Computed values

| crystal | space group | expt. | method | remark | formation energy [eV/atom] |
|---|---|---|---|---|---|
| LuInS2 | P63/mmc | - | r2SCAN | - | -1.61 |
| ordered In0.25Ga0.5Al0.25P | Amm2 | - | r2SCAN+D3(BJ)-ATM | - | -0.51 |
| Hf5Te | C2/m | - | GAM | - | -0.01 |
| Ga5AlP6 | P31m | - | PBEsol | - | -0.43 |
| I8BrCl3 | P1 | - | rVV10 | - | -0.50 |
| NaPdPS4 | I4/mcm | - | HSE06 | - | -0.71 |
| ordered InI0.5Br0.5 | C2/m | - | OFR2 | doubtful: it includes the strain energy of another functional's geometry | -0.66 |
| Ba3CuAg2O6 | C2/m | - | MACE-MPA-0 (machine-learned potential) | - | -1.61 |
| SrMgCo2Si2 | P-3m1 | - | r2SCAN | - | -0.35 |
| ordered Sn0.5Si0.5HfO4 | C2/m | - | r2SCAN | - | -2.97 |
| Sr2AgP | R-3m | - | rVV10 | - | -0.74 |
| KBO2 | C2/m | KBO2 (phase not stated): formation enthalpy -995 kJ/mol (single crystal, 298.15 K, extrapolated from K2O-B2O3 mixtures of lower K2O content, solution calorimetry) | PBEsol | - | -2.30 |
| Ga7P2Bi4Sb | R3m | - | PBEsol | - | -0.01 |
| NaBa2TlI6 | R3 | - | PBEsol | - | -1.60 |
| VRuSi | P63/mmc | - | TM | doubtful: it includes the strain energy of another functional's geometry | -0.59 |
| Bi4As2TeSe3 | Cm | - | MS2 | doubtful: it includes the strain energy of another functional's geometry | -0.16 |
| KRbSrCd2S4 | Cm | - | r2SCAN | - | -1.39 |
| GeSbS3 | R-3 | - | HSE06+D3(BJ) | doubtful: the reference from which the result counts may be unsound | -0.34 |
| W2SeSTe2 | P1 | - | SOGGA | doubtful: it includes the strain energy of another functional's geometry | -0.40 |
| AlGa2PSb2 | I-4m2 | - | HSE06 | doubtful: it includes the strain energy of another functional's geometry | -0.28 |
| Al2SbBi | I-42d | - | HSE06 | doubtful: it includes the strain energy of another functional's geometry | -0.16 |
| RhCu | P4mm | - | r2SCAN | - | 0.07 |
| Sc2Ge | P-3m1 | - | HSE06+D3(BJ) | - | -0.30 |
| BaCa3Ag4Sn4 | C2 | - | PBEsol | - | -0.55 |
| Ca6PtAg | Amm2 | - | PBEsol | - | -0.38 |
| InPbS3 | P-31m | - | r2SCAN+rVV10 | - | -0.47 |
| Sr2CdAs2 | Cmc2_1 | - | r2SCAN+D4+SOC | doubtful: it includes the strain energy of another functional's geometry | -1.14 |
| HfTaNb4N6 | P-6m2 | - | PET-MAD-S 1.6 (machine-learned potential) | - | -1.43 |
| V2PdN | P63/mmc | - | mBEEF | - | -0.77 |
| MgSF | C2/m | - | PBEsol+D3 | - | -2.14 |
| SrCuNiZn2 | Cmcm | - | PBEsol | - | -0.11 |
| SrLaPt2P2 | P-3m1 | - | PBEsol+SOC | doubtful: it includes the strain energy of another functional's geometry | -1.25 |